Simulation summary

hydroxylated α-Al2O3(0001), with 15.3 bridging OH per nm², Cl atom (in Cl5Mo; bonded to Mo; accepting an H bond from O; one of 5 alike) of reacted MoCl5 (turned into Cl5HMoO (with OH from the slab, with no bond to the surface)), coverage 0.73 per nm² by PBEsol ΔSCF on r2SCAN+rVV10 geometries (remark: not checked against measurements; other products may be lower) → Cl 2p3/2 binding energy minus that of Cl bonded to H in gaseous HCl -4.82 eV
pristine (010) facet of β-phase Ga2O3, Cl atom (bonded to 2 Ga of the surface) of reacted BCl3 (split into BCl2 (on Ga and O) and Cl (on Ga)), adsorbate coverage of 0.73 per nm² by HSE06 ΔSCF on r2SCAN+rVV10 geometries (remark: not checked against measurements; the surface is metastable, as it has a lower form; other products may be lower) → Cl 2p3/2 binding energy minus that of Cl bonded to B in gaseous BCl3 -1.69 eV
bare RuAl(110), Cl atom (in Cl3Nb; bonded to Nb; Cl-Nb 2.31 Å) of reacted NbCl5 (split into Cl3Nb (on Al and Ru) and 2 × Cl (on Al and Ru)), coverage 1.00 per nm² by RPBE ΔSCF on r2SCAN+rVV10 geometries (remark: not checked against measurements; other products may be lower) → ΔEB(Cl 2p3/2) + Φ(adsorbate-free surface), relative to the average over 5 Cl bonded to Nb in gaseous NbCl5 -2.80 eV
TiN(111) with a complete NH monolayer at the would-be N positions, Cl atom (in Cl3Si; bonded to Si; accepting 2 H bonds from N; one of 3 alike) of the adsorbed product of the step N-H* + SiCl4 → N-SiCl3* + HCl, adsorbate coverage of 1.08 per nm² by r2SCAN ΔSCF on r2SCAN+rVV10 geometries (remark: not checked against measurements; an idealized termination; the product may have lower forms) → ΔBE(Cl 2p3/2) vs. Cl bonded to Si in SiCl4(g) (adsorbate-free surface work function Φ added) -3.71 eV, Cl 2p3/2 BE shift, initial-state part (adsorbate-free surface WF added, reference: Cl bonded to Si in gas-phase SiCl4) -1.80 eV, electronic relaxation part of the work-function-corrected chlorine 2p3/2 XPS shift vs. Cl attached to Si in SiCl4 vapour (Φ of the adsorbate-free surface added) -1.91 eV
(001)-oriented monoclinic HfO2 after surface hydroxylation (7.6 × 10¹⁴ OH/cm² in bridging sites), Cl atom (bonded to Mo, and to Hf of the surface; accepting an H bond from O) of intact adsorbed MoO2Cl2, adsorbate coverage of 0.95 per nm² by PBEsol ΔSCF on r2SCAN+rVV10 geometries (remark: not checked against measurements) → Cl 2p3/2 binding energy minus that of Cl bonded to Mo in gaseous MoO2Cl2 -3.02 eV
Si0.5Ge0.5(100), with OH on each dimer's Si and H on its Ge, on alternate sides of the row, Cl atom (bonded to B; one of 3 alike) of intact adsorbed BCl3, coverage 0.82 per nm² by r2SCAN ΔSCF on r2SCAN+rVV10 geometries (remark: not checked against measurements; one random arrangement of the alloy) → Cl 2p3/2 binding energy minus that of Cl bonded to B in gaseous BCl3 -3.06 eV, initial-state contribution to the Cl 2p3/2 core-level shift relative to Cl bonded to B in gas-phase BCl3 -1.23 eV, Cl 2p3/2 core-level shift minus its initial-state part, relative to Cl bonded to B in gas-phase BCl3 -1.83 eV
pristine (0001) facet of hexagonal-phase La2O3, Cl atom (bonded to 2 La of the surface) of reacted Si2Cl6 (split into Cl4Si2 (on La and O) and 2 × Cl (on La)), adsorbate coverage of 0.83 per nm² by PBEsol ΔSCF on r2SCAN+rVV10 geometries (remark: not checked against measurements; other products may be lower; a little less sure, as it converged slowly) → Cl 2p3/2 binding energy minus that of Cl bonded to Si in gaseous Si2Cl6 -4.21 eV
bare Cu(111) slab, Cl atom (bonded to C, and to Cu of the surface; one of 2 alike) of intact adsorbed CCl4, adsorbate coverage of 1.14 per nm² by RPBE ΔSCF on r2SCAN+rVV10 geometries (remark: not checked against measurements; at best metastable, as a reacted form is lower) → ΔBE(Cl 2p3/2) vs. Cl bonded to C in CCl4(g) (adsorbate-free surface work function Φ added) -2.28 eV